Calculated properties

Compound & Case & Theory & Remark & Mean cation coordination number of N & Mean distance from N to its bonded neighbours [Å] & Average Bader charge on the nitrogen atoms [e] & Shortest interatomic distance d(N–N) [Å] & Closest N-to-O-vacancy distance [Å] & Mean per-bond change in bond vector at large distances from the dopants [Å] \\
\hline
a free-standing (101) film of 6 cation layers cut from anatase (I41/amd) TiO2 & 2×1 cell, bare, doped with 2 N for O and 1 O vacancy per 39 Å² cell, dopants in the outermost cation layer & r2SCAN+rVV10 & not checked against measurements & 3 & 1.910 & -1.38 & 2.93 & 2.18 & 0.01 \\
a free-standing (100) film of 6 cation layers cut from β (C2/m) Ga2O3 & indexed on a 12.2 × 3.0 × 5.8 Å cell, 2×1 cell, bare, doped with 2 N for O and 1 O vacancy per 35 Å² cell, dopants in the middle layers & r2SCAN+rVV10 & not checked against measurements & 4 & 1.920 & -1.60 & 3.11 & 3.28 & 0.03 \\